r2SCAN with HSE06 band edges run on M-yttrium tantalate (space group C2/c, monoclinic), cobalt atom occupying a tantalum lattice site, in the growth that favours it most finished: formation energy at the VBM for charge state +2 = 0.44 eV
r2SCAN with HSE06 band edges run on GaBiCa₂O₆ (space group P2₁/c, monoclinic), bismuth-on-gallium antisite, in equilibrium with the phases into which the crystal would decompose (remark: further charges may be stable) finished: formation energy at the VBM for charge state +1 = -1.04 eV
r2SCAN with HSE06 band edges run on epsilon-silver vanadium oxide (space group C2/m, monoclinic), fluorine atom occupying an oxygen lattice site, site 4i at 0.18 0 0.02, in equilibrium with the phases into which the crystal would decompose (remark: further charges may be stable) finished: formation energy at the VBM for charge state 0 = 0.37 eV
r2SCAN+rVV10 with HSE06 band edges run on silicon disulfide (space group P2₁/c, monoclinic), manganese atom occupying a silicon lattice site, in the growth that favours it most finished: formation energy at the VBM for charge state +1 = 0.86 eV
r2SCAN with HSE06 band edges run on Ga₂InN₃ (space group Cmc2₁, orthorhombic), europium atom occupying an indium lattice site, in equilibrium with the phases into which the crystal would decompose finished: formation energy at the VBM for charge state 0 = 1.05 eV
r2SCAN with HSE06 band edges run on Sr₇GeN₆ (space group Pbcn, orthorhombic), native nitrogen interstitial, in equilibrium with the phases into which the crystal would decompose (remark: further charges may be stable) finished: formation energy at the VBM for charge state +3 = -0.54 eV, formation energy at the VBM for charge state +2 = -0.14 eV, formation energy at the VBM for charge state +1 = -0.30 eV
r2SCAN with HSE06 band edges run on baddeleyite-type niobium oxynitride, nitrogen-on-oxygen antisite, in equilibrium with the phases into which the crystal would decompose finished: formation energy at the VBM for charge state 0 = 2.40 eV, formation energy at the VBM for charge state -1 = 3.23 eV
r2SCAN+rVV10 with HSE06 band edges run on wurtzite aluminum antimonide (space group P6₃mc, hexagonal), manganese atom occupying an aluminum lattice site, in the growth that favours it most (remark: further charges may be stable) finished: formation energy at the VBM for charge state 0 = 1.25 eV, formation energy at the VBM for charge state -1 = 1.34 eV